Simulation summary

With TM, we obtain for As substituting for S (next to 4 Bi) in SrBi2S4 (Cmcm) (1 in 16) a total magnetization of the cell of 1 μ_B.
With optPBE-vdW, we obtain for a neutral vacancy on the Co sublattice (V_Co) (site 2 of 3) in tetragonal RuCo3La2Ge4 (No. 115) (supercell of 30 atoms) (remark: doubtful) a total magnetization of the cell of 2.029 μ_B.
Calculations on substitutional As on the Se site (As_Se) (site 5 of 6) in monoclinic Zn2Cd2Se3Te (No. 6) (1 in every 12 substituted) with DFT (r2SCAN) (remark: doubtful) yield a total magnetization of the cell of 0.333 μ_B and a largest atomic spin magnetic moment of 0.109 μ_B.
Calculations on Co substituting for Zn in zinc-blende ZnS (F-43m) (25% Co) with PBEsol+U yield a total magnetization of the cell of 3 μ_B and a largest atomic spin magnetic moment of 2.499 μ_B.
Calculations on substitutional Sn on the Ir site (Sn_Ir) in trigonal IrPbKH6 (No. 156) (12.5% Sn-doped) with hybrid DFT (HSE06) (remark: doubtful) yield a total magnetization of the cell of 0.500 μ_B and a largest atomic spin magnetic moment of 0.067 μ_B.
With DFT (PBEsol), we obtain for a neutral vacancy on the Tl sublattice (V_Tl) in monoclinic InTlNa2S4 (No. 10) (supercell of 32 atoms) a total magnetization of the cell of 3 μ_B and a largest atomic spin magnetic moment of 0.291 μ_B.
Calculations on a neutral Sr-on-Te antisite in SrTeO4 (C2/c) (24-atom cell) with revTPSS yield a total magnetization of the cell of 0.001 μ_B and a largest atomic spin magnetic moment of 0.303 μ_B.
Calculations on a neutral vacancy on the Cd sublattice (V_Cd) (site 1 of 6) in trigonal Cd6STe5 (No. 156) (supercell of 36 atoms) with DFT (r2SCAN) (remark: doubtful: the moment doesn't fit the electron count, so bands are partly filled on this k-mesh) yield a total magnetization of the cell of 0.651 μ_B and a largest atomic spin magnetic moment of 0.086 μ_B.
Calculations on a neutral vacancy on the Cl sublattice (V_Cl) in tetragonal Rb2GeCl4Br2 (No. 139) (supercell of 36 atoms) with DFT (r2SCAN) yield a total magnetization of the cell of 1 μ_B and a largest atomic spin magnetic moment of 0.227 μ_B.
Calculations on substitutional vanadium on the Sn site in ilmenite SnCdO3 (No. 148) (1 in every 8 substituted) with r2SCAN+D3(BJ) yield a total magnetization of the cell of 0.984 μ_B and a largest atomic spin magnetic moment of 0.837 μ_B.
Calculations on substitutional Sn on the Ga site (Sn_Ga) in orthorhombic WMnGa2O8 (No. 65) (1 in every 8 substituted) with DFT (r2SCAN) yield a total magnetization of the cell of 13 μ_B and a largest atomic spin magnetic moment of 2.802 μ_B.
With r2SCAN+rVV10, we obtain for substitutional As on the Te site (As_Te) (next to 1 Ag and 3 Mn) in trigonal MnAgNaTe2 (No. 156) (1 in every 12 substituted) (remark: not the ground state) a total magnetization of the cell of 29.01 μ_B and a largest atomic spin magnetic moment of 4.526 μ_B.